Q: What does r²SCAN give for SrMgZn (space group P4/nmm)?
A: The formation energy is -0.17 eV per atom.

Q: What does optPBE-vdW give for Ti5Mo (space group P-1) (remark: doubtful: it includes the strain energy of another functional's geometry)?
A: The formation energy is -0.03 eV per atom.

Q: What does GGA-PBEsol give for WMoAl2 (space group P4mm)?
A: The formation energy is -0.16 eV per atom.

Task: estimate the r2SCAN-L result for Pb5SnS6 (space group P2/m) (remark: doubtful: it includes the strain energy of another functional's geometry).
Answer: formation energy -0.66 eV per atom

Q: What does PBEsol+D3 give for InSbO3 (space group R-3) (remark: doubtful: it includes the strain energy of another functional's geometry)?
A: The formation energy is -1.40 eV per atom.

Task: estimate the r²SCAN result for AgAuCu2F12 (space group C2).
Answer: formation energy -1.38 eV per atom

Task: estimate the HSE result for Ta2Ti3WRu6 (space group Immm).
Answer: formation energy -0.63 eV per atom

Task: estimate the r²SCAN result for ZrNbCN (space group P3m1).
Answer: formation energy -1.23 eV per atom

Task: estimate the PET-MAD-S 1.6 (machine-learned potential) result for K2AgAuS2 (space group C2/m).
Answer: formation energy -0.86 eV per atom

Task: estimate the DFT-LDA result for V3C (space group Pnma) (remark: doubtful: it includes the strain energy of another functional's geometry).
Answer: formation energy -0.35 eV per atom

Task: estimate the HSE06+D3(BJ) result for ZrVTe4 (space group P2/m) (remark: doubtful: it includes the strain energy of another functional's geometry).
Answer: formation energy -0.74 eV per atom

Q: What does GGA-PBEsol give for Cs4PtO4 (space group C2/m)?
A: The formation energy is -1.14 eV per atom.

Q: What does DFT-LDA give for CaPbBi2As2O12 (space group C2) (remark: doubtful: it includes the strain energy of another functional's geometry)?
A: The formation energy is -1.60 eV per atom.

Q: What does MS-PBEl give for Pu2TaRh9 (space group P-3m1) (remark: doubtful: it includes the strain energy of another functional's geometry)?
A: The formation energy is -0.35 eV per atom.

Task: estimate the TM result for PbSnSTe (space group P21/m) (remark: doubtful: it includes the strain energy of another functional's geometry).
Answer: formation energy -0.42 eV per atom

Task: estimate the GGA-PBEsol result for Sc2LiAgSe4 (space group Ima2).
Answer: formation energy -1.31 eV per atom